First-principles data

When interstitial F (F_i) in 4H-silicon carbide (4H polytype, +1 charge state, defect concentration 1×10²⁰ cm⁻³, free-carrier scattering neglected, RTA at 300 K) is calculated with r2SCAN + T-matrix and Boltzmann transport (remark: this method missed its lab check on dopants that give free carriers; the defect's scattering is probably a little low; rough, as an atom is too loosely held to be harmonic), the phonon frequency (below which 50% of the heat is carried) is 3.9 THz and the phonon mean free path (below which 50% of the heat is carried) is 950 nm.
We ran r2SCAN + T-matrix and Boltzmann transport on K substituting for In (K_In) in ZnInGaO4 (indium gallium zinc oxide) [R3m] (single-mode RTA at T = 300 K, ordered approximant, net defect charge -2 e, 1×10²⁶ defects/m³, e-ph scattering omitted) (remark: this method missed its lab check on dopants that give free carriers; the defect's scattering is probably a little low; the real, disordered material conducts heat much less well) and found that its phonon frequency (below which 50% of the heat is carried) is 1.6 THz and its phonon mean free path (below which 50% of the heat is carried) is 180 nm.
When As substituting for In (As_In) in cubic indium phosphide [F-43m] (q = +1, 1 unpaired spin, defect density 1e20 cm⁻³, RTA at 300 K without phonon-carrier scattering) is calculated with HSE06 (partly with r2SCAN force constants) + T-matrix and Boltzmann transport (remark: the same calculation in r2SCAN missed its lab check on dopants that give free carriers; the defect's scattering is probably a little low; leaves out scattering by the defect's spin or reorientation; from a small supercell, whose images affect the defect strongly), the phonon frequency (below which 50% of the heat is carried) is 0.92 THz and the phonon mean free path (below which 50% of the heat is carried) is 360 nm.
When interstitial Zn (Zn_i) in beta-silicon nitride (charge state 0, defect concentration 1×10²⁰ cm⁻³, T = 300 K, within the RTA) is calculated with PBEsol (partly with r2SCAN force constants) + T-matrix and Boltzmann transport (remark: the same calculation in r2SCAN missed its lab check; this method makes the pure crystal's conductivity far too high; rough, as an atom is too loosely held to be harmonic), the phonon frequency (below which 50% of the heat is carried) is 4.1 THz and the phonon mean free path (below which 50% of the heat is carried) is 160 nm.
We ran PBEsol (partly with r2SCAN force constants) + T-matrix and Boltzmann transport on interstitial N (N_i) in beta-gallium oxide (neutral charge state, 1 unpaired electron, defect concentration 1 × 10²⁰ cm⁻³, T = 300 K, RTA) (remark: the same calculation in r2SCAN missed its lab check; leaves out scattering by the defect's spin or reorientation) and found that its phonon frequency (below which 50% of the heat is carried) is 2.1 THz and its phonon mean free path (below which 50% of the heat is carried) is 78 nm.
We ran PBEsol (partly with r2SCAN force constants) + T-matrix and Boltzmann transport on P substituting for O (P_O) in cubic indium oxide (1E20 defects/cm3 of charge +3, P shifted off its lattice site (interstitial-like, adjacent vacancy), no phonon scattering by carriers, single-mode RTA, 300 K) (remark: the same calculation in r2SCAN missed its lab check on dopants that give free carriers; the defect's scattering is probably a little low) and found that its phonon frequency (below which 50% of the heat is carried) is 1.1 THz and its phonon mean free path (below which 50% of the heat is carried) is 120 nm.
When Hf substituting for Ga (Hf_Ga) in zinc-blende gallium arsenide [F-43m] (neutral charge state, 1 unpaired electron, defect concentration 1 × 10²⁰ cm⁻³, T = 300 K, RTA) is calculated with r2SCAN + T-matrix and Boltzmann transport (remark: this method missed its lab check; leaves out scattering by the defect's spin or reorientation; the force constants are rough; sensitive to a small gap between the defect's levels), the phonon frequency (below which 50% of the heat is carried) is 1.9 THz and the phonon mean free path (below which 50% of the heat is carried) is 90 nm.